Formula & Symmetry & System & Method & Remark & Result & observed \\
\hline
La$_4$PtO$_8$ & Cmmm & under an applied pressure of 1.5 GPa & r2SCAN+D3(BJ)-ATM & - & V/N 14.2 Å³/atom & - \\
C4H12Br2CuN20 & P4nc & - & rVV10 & - & net magnetization 0.03 Bohr magnetons per atom & - \\
NiN$_4$H$_6$O$_4$ & C2/m & - & revPBE0 & - & calculated E$_g$^dir 4.913 eV; median optical transition energy 11.71 eV & - \\
Ta3Cr7FeAl & P3m1 & - & PBEsol & - & E$_f$ -0.13 eV/atom & - \\
BaAg2CuF8 & I-4 & - & PBEsol & - & DOS within ~0.4 eV of E$_F$ 0.285 states/eV per atom; spin polarization around the Fermi energy 24.87 %; largest local spin magnetic moment μ$_{spin}$ 0.545 Bohr magnetons & - \\
Zn7CuO8 & P4/mmm & -1% biaxial strain in the (110) plane & r2SCAN & - & V/N 9.6 Å³/atom & - \\
ErOF & R-3m & -1% biaxial strain in the (0001) plane & PBEsol & - & net magnetization 1.00 Bohr magnetons per atom & - \\
chalcopyrite-type ZnSnSb$_2$ & - & +1.5% [100] uniaxial strain & r2SCAN & - & c lattice constant 12.62 Å; mass per unit volume 5.598 g/cc; mean distance to the closest neighbouring atom 2.698 Å; shortest Sn–neighbor distance in the first coordination shell 2.837 Å; d$_{max}$ from Sn to its first coordination shell 2.839 Å; average strain perpendicular to the loading direction -0.481 % & unstrained ZnSnSb2 (chalcopyrite, I-42d): a = 6.273, c = 12.546 Å (298 K), density = 5.752 g/cm³ (X-ray) \\
ZrTi$_2$V$_6$ & C2/m & - & AM05 & - & calculated bandgap 0.00 eV & - \\
Au$_6$NiBi & P4/mmm & - & HSE06 & - & bulk modulus B 122 GPa & - \\
CsTlRuF6 & F-43m & - & LDA & doubtful: the average over energy may be far from the value at the Fermi level itself, and can even change the other way & DOS within ~0.2 eV of E$_F$ 0.899 states/eV per atom & - \\
V$_3$Zn$_2$ & I4/mmm & - & N12 & - & E$_f$ 0.00 eV/atom & - \\
Al$_2$Mo$_5$ & R-3m & - & PBEsol & - & DOS within ~0.2 eV of E$_F$ 0.891 states/eV per atom & - \\
Co$_3$NiGe$_4$ & C2/m & - & SevenNet-0 (machine-learned potential) & - & V/N 13.4 Å³/atom & - \\
Ca6SO2F6 & P-31m & - & HSE06+D3(BJ) & - & elastic stiffness constant C$_{13}$ 60.71 GPa; elastic stiffness constant C$_{33}$ 133.2 GPa; elastic stiffness constant C$_{44}$ 59.21 GPa; Hill-averaged Poisson ratio 0.277 & - \\
B$_2$PN & P-6m2 & ordered Pmm2 structure with 0% unlike-atom pairs & PET-OMAD-S (machine-learned potential) & doubtful: it includes the strain energy of another functional's geometry & energy relative to the ordered Amm2 structure 409.0 meV/atom & - \\